Calculated properties

GeSe2 [Fdd2], Ga_Ge defect (site 1 of 2), substitution level 1/12; DFT (PBEsol); substitution energy: 0.20 eV
MnP-type PtSi, Zn_Pt defect, substitution level 1/16; DFT (PBE); substitution energy: 2.15 eV
Ga4TeSeS2 [P3m1], Sb_Te defect, substitution level 1/4; PBE+rVV10L (remark: doubtful: it includes the strain energy of another functional's geometry); substitution energy: 0.82 eV
BaSrHfTiO6 [I-4], Ta_Ti defect, substitution level 1/4; DFT (PBEsol); substitution energy: 0.94 eV
ZrSnSe4, In substituting for Sn in a sheet, 1 in 6; DFT (PBEsol); substitution energy: 0.24 eV
HfZrTiSe6 [P3m1], Lu_Zr defect, substitution level 1/4; PET-OMAD-S (machine-learned potential) (remark: doubtful: it includes the strain energy of another functional's geometry); substitution energy: 0.58 eV
La2IrAgSb2 [R3m], Mg substituting for Ag, 1 in 4; PET-OMat-S+D3(BJ) (machine-learned potential); substitution energy: 0.58 eV
Sn4S5Se3 [P1], P_S defect (site 5 of 5), substitution level 1/10; vdW-DF-C09 (remark: doubtful: it includes the strain energy of another functional's geometry); substitution energy: 2.21 eV
1T-PtSe2 [P-3m1], Bi substituting for Se, under +1.6% of biaxial strain in the (0001) plane, 1 in 18; DFT-LDA (remark: doubtful: it includes the strain energy of another functional's geometry); substitution energy: 0.24 eV
Ga3AsSb2 [P3m1], P_Sb defect (site 2 of 2), substitution level 1/8; DFT (PBEsol); substitution energy: -0.39 eV
KSrNbPO6 [F-43m], Ta_Nb defect, substitution level 1/4; WC (remark: doubtful: it includes the strain energy of another functional's geometry); substitution energy: -0.14 eV
Tl3AsS3 [R3m], Se_As defect, substitution level 1/4; MACE-MPA-0 (machine-learned potential); substitution energy: 1.21 eV